Computed values

compound	system	method	remark	adsorption energy (negative if bound) [eV]
MeNH2 adsorbed on α-cristobalite SiO2(101) with 2.4 OSiMe3 and 2.4 OH per nm²	intact molecule, surface coverage 0.61 nm^-2	HSE06-D3//r²SCAN+rVV10	not checked against measurements; distant slab atoms move, so it may depend on the cell's size; one of several forms of this termination	-0.82